Computed values

## gaseous Ni(CO)2(CNMe), name: dicarbonyl(methyl isocyanide)nickel
binary-encounter-Bethe (BEB) theory on G0W0 levels//ωB97X-D3(BJ) results
remark: not checked against measurements
peak total electron-impact ionization cross section: 17.5 Å²
electron energy at the peak of the ionization cross section: 94 eV